Computed values

CaIn₂O₄ [No. 62] was studied in DFT (r2SCAN), where its mean phonon frequency (Ca) equals 206 cm-1, its mean phonon frequency (In) equals 178 cm-1 and its mean phonon frequency (O) equals 401 cm-1.
Within DFT (r2SCAN), PdSiF6 [R-3] is found to have a mean phonon frequency (Pd) of 158 cm-1, a mean phonon frequency (Si) of 555 cm-1 and a mean phonon frequency (F) of 364 cm-1.
Within DFT (r2SCAN), Bi₂MgHfO₆ [No. 14] is found to have a mean phonon frequency (Bi) of 97 cm-1, a mean phonon frequency (Mg) of 299 cm-1, a mean phonon frequency (Hf) of 153 cm-1 and a mean phonon frequency (O) of 372 cm-1.
Within r2SCAN+U, tavorite LiFe(SO₄)F [No. 2] is found to have a mean phonon frequency (Li) of 356 cm-1, a mean phonon frequency (Fe) of 202 cm-1, a mean phonon frequency (S) of 685 cm-1, a mean phonon frequency (O) of 509 cm-1 and a mean phonon frequency (F) of 284 cm-1.
Within DFT (r2SCAN), YBO3 [Cmcm] is found to have a mean phonon frequency (Y) of 190 cm-1, a mean phonon frequency (B) of 830 cm-1 and a mean phonon frequency (O) of 516 cm-1.
Within DFT (r2SCAN), Ti₆Ga₂O [No. 225] is found to have a mean phonon frequency of 239 cm-1, a Debye temperature of the mean phonon frequency of 459 K, a widest phonon gap of 140 cm-1, a zero point energy of 44.5 meV/atom and an isochoric specific heat at 298 K of 0.448 J/(g K).
Na₂Mn₃Cl₈ [No. 166] was studied in r2SCAN+U, where its mean phonon frequency (Na) equals 139 cm-1, its mean phonon frequency (Mn) equals 148 cm-1 and its mean phonon frequency (Cl) equals 161 cm-1.
Within r2SCAN+U, Cr-jarosite KCr₃(SO₄)₂(OH)₆ is found to have a mean phonon frequency (K) of 137 cm-1, a mean phonon frequency (Cr) of 320 cm-1, a mean phonon frequency (H) of 1678 cm-1, a mean phonon frequency (S) of 686 cm-1 and a mean phonon frequency (O) of 500 cm-1.
Within DFT (r2SCAN), ZnPdF6 [R-3] is found to have a mean phonon frequency (Zn) of 186 cm-1, a mean phonon frequency (Pd) of 279 cm-1 and a mean phonon frequency (F) of 324 cm-1.
Within r2SCAN+U, Rb₄K₂Fe₂O₅ [No. 12] is found to have a mean phonon frequency (Rb) of 80 cm-1, a mean phonon frequency (K) of 144 cm-1, a mean phonon frequency (Fe) of 219 cm-1 and a mean phonon frequency (O) of 301 cm-1.
Within DFT (r2SCAN), RbAlSiO4 [Pna21] is found to have a mean phonon frequency (Rb) of 72 cm-1, a mean phonon frequency (Al) of 498 cm-1, a mean phonon frequency (Si) of 604 cm-1 and a mean phonon frequency (O) of 496 cm-1.
FeSc₂SnO₆ [No. 1] was studied in r2SCAN+U, where its mean phonon frequency (Fe) equals 192 cm-1, its mean phonon frequency (Sc) equals 280 cm-1, its mean phonon frequency (Sn) equals 207 cm-1 and its mean phonon frequency (O) equals 429 cm-1.
Within r2SCAN+rVV10, Ba₂WS₅ [No. 107] is found to have a mean phonon frequency (Ba) of 75 cm-1, a mean phonon frequency (W) of 138 cm-1 and a mean phonon frequency (S) of 228 cm-1.
ordered Hg₀.₂₅Cd₀.₇₅S [No. 215] was studied in r2SCAN+rVV10, where its mean phonon frequency (Hg) equals 57 cm-1, its mean phonon frequency (Cd) equals 99 cm-1 and its mean phonon frequency (S) equals 249 cm-1.
Within DFT (r2SCAN), Nowotny–Juza LiCdAs is found to have a mean phonon frequency (Li) of 265 cm-1, a mean phonon frequency (Cd) of 96 cm-1 and a mean phonon frequency (As) of 150 cm-1.
Y₂Se₂S [No. 63] was studied in DFT (r2SCAN), where its mean phonon frequency (Y) equals 136 cm-1, its mean phonon frequency (Se) equals 134 cm-1 and its mean phonon frequency (S) equals 245 cm-1.
LaCu₃Rh₄O₁₂ [No. 204] was studied in DFT (r2SCAN), where its mean phonon frequency (La) equals 132 cm-1, its mean phonon frequency (Cu) equals 260 cm-1, its mean phonon frequency (Rh) equals 239 cm-1 and its mean phonon frequency (O) equals 455 cm-1.
Within DFT (r2SCAN), Cu2HgSnSe2S2 [C2] is found to have a mean phonon frequency (Cu) of 111 cm-1, a mean phonon frequency (Hg) of 58 cm-1, a mean phonon frequency (Sn) of 137 cm-1, a mean phonon frequency (Se) of 150 cm-1 and a mean phonon frequency (S) of 252 cm-1.
RbMgI₃ [No. 62] was studied in r2SCAN+rVV10, where its mean phonon frequency (Rb) equals 67 cm-1, its mean phonon frequency (Mg) equals 185 cm-1 and its mean phonon frequency (I) equals 72 cm-1.
K₃NaMo₂O₈ [No. 15] was studied in DFT (r2SCAN), where its mean phonon frequency (K) equals 118 cm-1, its mean phonon frequency (Na) equals 189 cm-1, its mean phonon frequency (Mo) equals 289 cm-1 and its mean phonon frequency (O) equals 404 cm-1.
CaAg₂V₄O₁₂ [No. 125] was studied in DFT (r2SCAN), where its mean phonon frequency (Ag) equals 87 cm-1, its mean phonon frequency (Ca) equals 195 cm-1, its mean phonon frequency (V) equals 395 cm-1 and its mean phonon frequency (O) equals 422 cm-1.
Within DFT (r2SCAN), berlinite (AlPO₄) is found to have a mean phonon frequency (Al) of 485 cm-1, a mean phonon frequency (P) of 666 cm-1 and a mean phonon frequency (O) of 539 cm-1.
Within r2SCAN+rVV10, beta-CsCl is found to have a mean phonon frequency (Cs) of 55 cm-1 and a mean phonon frequency (Cl) of 109 cm-1.
Within DFT (r2SCAN), orthorhombic Sr₂Si is found to have a mean phonon frequency (Sr) of 97 cm-1 and a mean phonon frequency (Si) of 189 cm-1.